DFT results

* inverse spinel CuFe2O4 (space group Imma): r2SCANh computed direct band gap 1.90 eV